First-principles data

Formula	Space group	System	Method	Remark	Highest Γ-point phonon frequency [1/cm]
ScCrH2	Pmmm	-1% strain applied along the [001] axis	MACE-MPA-0 (machine-learned potential)	without LO-TO splitting	1364